Task: estimate the rev-vdW-DF2 result for an ordered monolayer of the carboxylic acid C7H6O2 (R-COOH → RCOO* + ½ H2, R = phenyl) on Ag(111) (clean surface) (Γ = 3.47 molecules nm⁻², 1/cell) (remark: not checked against measurements).
Answer: reaction energy per molecule (from the uncoated surface and the gas, negative if favourable) -0.48 eV, reaction energy per area (from the uncoated surface and the gas, negative if favourable) -1.7 eV/nm² and work function of the uncoated surface 4.76 eV

Task: estimate the transition-state theory on PBE0-D3(BJ) on r²SCAN+rVV10 geometries result for one Xe atom in a-Si:H with 10 at.% H (H12Si108 model) (remark: not checked against measurements; a learned potential made the glass; uncertain by an order of magnitude or more; a real film may be far more permeable; in some cells what the saddle joins is unconfirmed, or the barrier is only a lower bound for its path, or another electronic state may be lower, or a lower path may be missing, or one of the path's saddles is unconfirmed, so the barrier may be too low).
Answer: log10 of the permeability in mol/(m s Pa) (dilute gas, 25 °C, median over 5 cells) -111.9, log10 of the permeability in mol/(m s Pa) (dilute gas, 200 °C, median over 5 cells) -76.0 and log10 of the permeability in mol/(m s Pa) (dilute gas, 400 °C, median over 5 cells) -57.8

Task: estimate the ωB97X-D3(BJ) result for gaseous MoO2(OOH)I.
Answer: dipole moment 2.54 D

Q: What does rev-vdW-DF2 give for the O adatom on single-layer 1T-PtS2 (remark: not checked against measurements)?
A: The adsorption energy from the free atom (negative if bound) is -4.040 eV.

Q: What does DD-RSH-CAM give for O(i) in ordered In0.5Al0.5P in P-4m2 (remark: a lower state may be missing; this method missed its lab check)?
A: The highest stable charge is 0.00 e and the lowest stable charge is -2 e.

Task: estimate the r²SCAN+rVV10 result for a surface Al atom (bonded to 3 Al, and to C and Zn of the adsorbate; 1.7 Å above the adsorbate-free surface's top heavy atom) beside the adsorbed product of the step ZnEt* → Zn* + Et* (earlier: ZnEt2 dissociates at its bond to Et) on bare Al(111) (coverage 0.91 per nm²) (remark: the product may have lower forms).
Answer: shortest bond length Al-Al 2.58 Å, longest bond length Al-Al 2.97 Å, bond length Al-C (to the adsorbate) 1.97 Å and bond length Al-Zn (to the adsorbate) 2.49 Å

Task: estimate the RPBE on r²SCAN geometries result for W(i) in TiSi in Pnma (remark: not checked against measurements; it pushes an atom of Si off its site).
Answer: solution energy (against bulk W) 5.46 eV

Task: estimate the harmonic transition-state theory on RPBE//rev-vdW-DF2 result for the elementary step Mo((CH3)3CN)2(N(CH3)2)2(ads) → Mo(CH3C(CH2)(CH3)N)((CH3)3CN)(N(CH3)2)2(ads) + H(ads) on CO-precovered Mo(321) (5.4 CO nm⁻²) (simulation cell of 1.67 nm² in the surface plane) (remark: may be too fast, as any rise to the separated fragments isn't counted; the reactant is unbound in this method, so this means little).
Answer: log10 of the forward rate constant in s⁻¹ (200 °C) 6.7, log10 of the forward rate constant in s⁻¹ (300 °C) 7.8 and log10 of the forward rate constant in s⁻¹ (400 °C) 8.6

Q: What does HSE give for La(Zr)-Ti(Zr) in monoclinic ZrO2 in P21/c (charge 0, spin 1/2, about C1 symmetry, nucleus: La with 7 O at 2.24 to 2.50 Å, part of the defect, 4.49 Å from the atom with the most spin) (remark: a lower, rearranged state exists)?
A: The net spin on the atom (in its Voronoi cell) is 0.009 electrons, the net s spin on the atom (in its PAW sphere) is 0.001 electrons, the net p spin on the atom (in its PAW sphere) is 0.005 electrons, the net d spin on the atom (in its PAW sphere) is 0.001 electrons and the net f spin on the atom (in its PAW sphere) is 0.001 electrons.

Q: What does DFT-LDA give for Y-doped polar orthorhombic HfO2 (Pca2₁) with Y on 6.25% of cation sites and charge-compensating vacancies on 1.56% of O sites ((111) epitaxial film, biaxial strain of -1%, alloy modelled by one Hf30Y2O63 SQS, spatially uniform switching by oxygen transit through the metal planes, via Pbcm) (remark: not checked against measurements)?
A: The switching barrier is 157.5 meV per formula unit, the energy of the reversed state relative to the start, with the dopants left in place is 5.8 meV per formula unit and the spontaneous polarization (half the charge switched along c) is 66.4 μC/cm².

Q: What does PBEsol ΔSCF on HSE06 geometries give for a Hf atom (bonded to 1 H at 1.98 Å and 5 O at 2.00 to 2.16 Å; bonded to the added H; 0.9 Å into the amorphous HfO2 from the interface) at interstitial H (charge -1; 2.3 Å into the amorphous HfO2 from the interface) in a stack of amorphous HfO2 on amorphous Al2O3 (remark: atoms' shifts narrowly missed their lab check; one small model of the interface; the frozen core made Hf's shifts 21% too large in test molecules)?
A: The core-level Hf 4f binding-energy shift (relative to the same atom without the defect) is -0.56 eV, the initial-state part of the Hf 4f shift (relative to the same atom without the defect) is -0.46 eV and the final-state (screening) part of the Hf 4f shift (relative to the same atom without the defect) is -0.10 eV.

Q: What does r²SCAN give for an O atom (bonded to 3 In and 1 Ga; 2.70 Å from the defect) at an O vacancy with one H 2.3 Å away (charge -1; as H on metal; the missing O was bonded to 4 In; the metals nearest to the vacant site are Ga at 1.6 Å, In at 2.2 Å, In at 2.3 Å, In at 2.6 Å and In at 3.7 Å) in In-Ga-O in the amorphous phase (In:Ga at. ratio 3:1) (remark: not checked against measurements; a learned potential made the glass; it may ionize in a larger cell; metals trap two of the electrons, and in HSE06 such forms are almost never as stable as charge +1; without the cell's charged background, about 0.2 eV higher per unit of positive charge; with the core hole its sign may differ)?
A: The initial-state O 1s binding-energy shift (relative to its element's mean in the defect-free film) is 0.12 eV and the initial-state O 1s binding-energy shift (relative to the same atom without the defect) is 0.00 eV.

Q: What does rev-vdW-DF2 give for an ordered monolayer of the alcohol C8H18O (R-OH → RO* + H*, R = octyl, H* on a surface anion) on clean (10-10) facet of GaN (Γ = 4.06 molecules nm⁻², 2/cell) (remark: this kind of calculation missed its lab check; such tilts were far too large)?
A: The mean tilt of the tails from the surface normal is 46 degrees.

Task: estimate the optB88-vdW//rev-vdW-DF2 result for adsorbed CHOH on the rhodium (111) surface already bearing 1.9 methylcyclopentadienyl groups per square nanometer (simulation cell of 1.57 nm² in the surface plane) (remark: the same calculation in rev-vdW-DF2 missed its lab check on clean surfaces; the clean surface's cell may differ in width).
Answer: change in adsorption energy from the clean surface (positive if weaker) -0.03 eV

Q: What does r²SCAN+rVV10 give for acetylacetone (enol) adsorbed on Ge(100)-(2×1), with one SH and one H on each dimer, and every SH on the same side of the row (intact molecule, surface coverage 0.78 nm^-2)?
A: The deformation energy of the surface is 0.04 eV, the deformation energy of the adsorbate is 0.02 eV, the interaction energy of the deformed adsorbate and surface is -0.59 eV and the nonlocal dispersion term of the adsorption energy is -0.30 eV.

Task: estimate the B3LYP-D4/C-PCM result for H3O⁺-assisted hydrolysis of Ga(OH)F(H2O)–OGa(OH)2(H2O) (a cluster mimicking Ga2O3) at the Ga–O bond in water (extra explicit H2O: 3, etchant: 1 mol/L, reaction type: hydrolysis) (remark: this method missed its lab check; the metal has fewer neighbors than in many solids, so may react far more easily than its film; the metal may hold too few waters; ωB97M-V's barriers on metals are below measured ones; forms with a further bridge, which can be much lower, were left out).
Answer: Gibbs energy rise at 25 °C (between the two points that set ωB97M-V's barrier) 46.6 kJ/mol

Task: estimate the transition-state theory on r²SCAN+rVV10 result for the etch step HF(g) → F (on 1 Ru) + H (on 3 Ru) (HF breaking its H-F bond) on Ru(10-10) at zero adsorbate coverage (lateral cell area of 0.92 nm²) (remark: not checked against measurements; r2SCAN+rVV10's magnetism here may be an artefact).
Answer: log10 of the rate constant of crossing the barrier in s⁻¹ (from the adsorbed state, 25 °C) 9.6, log10 of the rate constant of crossing the barrier in s⁻¹ (from the adsorbed state, 250 °C) 10.7 and log10 of the rate constant of crossing the barrier in s⁻¹ (from the adsorbed state, 600 °C) 11.3

Task: estimate the rev-vdW-DF2 result for the band of the Si-O stretch of O bonded to Mo and Si (mixed with the symmetric Mo-O stretch of O bonded to Mo and Si; the higher in wavenumber of 2 such; one mode per cell) at the reacting site after the step O-H* + O-MoO2Cl* → (O)2MoO2* + HCl (earlier: MoO2Cl2 binds at O-H and loses Cl as HCl) on Si(100)-(2×1) surface made up of H–Si–Si–OH dimers with all OH groups on one side of the row (lateral cell size 1.2 nm²) (remark: the product may have lower forms).
Answer: harmonic wavenumber 805 cm-1

Task: estimate the GGA-PBEsol result for In2Se2Te monolayer, α-In2Se3 structure, selenium-indium-selenium-indium-tellurium from the bottom (geometry optimized from a polar guess, CN 4 metal at the bottom and CN 6 metal at the top) (remark: not checked against measurements).
Answer: lattice constant 4.131 Å

Q: What does HSE give for Be on C's site in C in Fd-3m (charge +1, spin 3/2, about Td symmetry, nucleus: C with 4 C at 1.51 to 1.55 Å, 2.53 Å from the atom with the most spin, mean of 12 alike)?
A: The principal ¹³C hyperfine value (smallest in size) is 0.56 MHz, the principal ¹³C hyperfine value (middle in size) is -2.92 MHz, the principal ¹³C hyperfine value (largest in size) is -3.76 MHz and the core-polarization part of the isotropic ¹³C hyperfine coupling is -1.30 MHz.

Task: estimate the transition-state theory on RPBE with PBEsol's prefactor result for Ru/Ag(2 ML)/Pt(111) (single adatom, pseudomorphic film) (remark: not checked against measurements; the added element's arrangement is assumed; only a scale, as the barrier is under 3 kT).
Answer: rate per path of hopping in the easiest direction (25 °C) 1.3e+11 s⁻¹, rate per path of hopping in the easiest direction (100 °C) 2.1e+11 s⁻¹, rate per path of hopping in the easiest direction (250 °C) 3.6e+11 s⁻¹ and rate per path of hopping in the easiest direction (400 °C) 5e+11 s⁻¹

Task: estimate the r²SCAN+rVV10 with HSE06 band edges result for Er(As) in monoclinic As2Se3 in P21/c (4e site, CN = 3 (Se), average bond length 2.42 Å, under Δμ_Er = 0 eV and Δμ_As = 0 eV vs. the elements) (remark: a lower state may be missing; not converged with the cell's size; the guest's 4f shell is frozen; not checked against measurements).
Answer: formation energy with Fermi level at valence band top (charge +2) -4.38 eV, formation energy with Fermi level at valence band top (charge +1) -3.86 eV, formation energy with Fermi level at valence band top (charge 0) -3.76 eV and formation energy with Fermi level in mid gap -3.76 eV

Q: What does HSE give for Na(i) in α-Bi2Se3 (chemical potentials referenced to the elemental phases) (remark: a lower state may be missing; not checked against measurements)?
A: The formation energy with Fermi level in mid gap is -1.56 eV, the most stable charge with Fermi level in mid gap is 1 e and the formation energy with Fermi level at valence band top (charge +1) is -1.98 eV.

Q: What does r²SCAN+rVV10 give for S_O near the interface of monolayer MoS2 capped with amorphous HfO2 (0.9 Å from interface 2 in a-HfO2, coordinated by 3 Hf) (remark: one site in one model; a nearby site is lower; a lower state of another sort isn't counted; includes a wider rearrangement of the stack; the same calculation in HSE06 missed its lab check)?
A: The transition level above valence band of monolayer MoS2 (+2/0) is 1.14 eV.